DFT results

monoclinic TaW₃S₈ [No. 8] by optB86b-vdW → calculated E_g 0.00 eV
orthorhombic CaF₂(010) surface [No. 26], 4.2 Å film by DFT (r2SCAN) → calculated E_g 6.58 eV [lab value: bulk CaF2 (Fm-3m): band gap 12.1 eV (bulk)]
monoclinic Mo₂SSe₃ [No. 10], free-standing 2D crystal, 2 layers by HSE06@PBE → calculated E_g 1.68 eV
2-MnP4 [P-1], (010) surface, 10.8 Å film by PBE+U (remark: doubtful) → calculated E_g 0.00 eV [lab value: bulk MnP4 (monoclinic 8-layer (8L), C2/c): band gap 0.28 eV (single crystal, thermal gap, twice the resistivity activation energy, resistivity vs temperature)]